{"compound": "AgNiF6 (silver nickel fluoride)", "space_group": "No. 2", "method": "r2SCAN+U", "E_f [eV/atom]": -1.5}
{"compound": "LuHTe", "space_group": "No. 62", "method": "r2SCAN+rVV10", "E_f [eV/atom]": -1.1}
{"compound": "Ru2SiB2", "space_group": "No. 139", "method": "DFT-r2SCAN", "E_f [eV/atom]": -0.5}
{"compound": "BaNiC2 (barium nickel carbide)", "space_group": "No. 187", "method": "r2SCAN+rVV10", "E_f [eV/atom]": 0.0}
{"compound": "rhombohedral lanthanum aluminium oxide", "space_group": "No. 167", "method": "DFT-HSE06", "E_f [eV/atom]": -3.4, "lab value": "formation enthalpy = -3588 kJ/mol for La2Al2O6 (298 K)"}
{"compound": "GaCr2TaO8 (gallium chromium tantalum oxide)", "space_group": "No. 65", "method": "DFT-r2SCAN", "E_f [eV/atom]": -2.4}
{"compound": "Zr-Re-Tc compound ZrReTc", "space_group": "No. 74", "method": "DFT-r2SCAN", "E_f [eV/atom]": -0.4}
{"compound": "Mg2Al2Te2S3", "space_group": "Imm2", "method": "r2SCAN+rVV10", "E_f [eV/atom]": -1.1}
{"compound": "RbPt2Se3", "space_group": "R-3m", "method": "DFT-PBE", "E_f [eV/atom]": -0.6}
{"compound": "Cs2CuF5 (cesium copper fluoride)", "space_group": "No. 139", "method": "DFT-PBE", "E_f [eV/atom]": -2.2}
{"compound": "Ba2BiInSe5", "space_group": "Cmc21", "method": "DFT-r2SCAN", "E_f [eV/atom]": -1.4}
{"compound": "CoNS", "space_group": "No. 29", "method": "DFT-r2SCAN", "E_f [eV/atom]": -0.2}
{"compound": "RbAgI2 (rubidium silver iodide)", "space_group": "No. 63", "method": "DFT-r2SCAN", "E_f [eV/atom]": -1.0}
{"compound": "Zr-Rh-Zn compound ZrRhZn2", "space_group": "No. 225", "method": "DFT-r2SCAN", "E_f [eV/atom]": -0.5}
{"compound": "BaNi4S4 (barium nickel sulfide)", "space_group": "No. 65", "method": "DFT-r2SCAN", "E_f [eV/atom]": -0.8}
{"compound": "Ba2Sr5I12 (barium strontium iodide)", "space_group": "No. 164", "method": "DFT-r2SCAN", "E_f [eV/atom]": -1.8}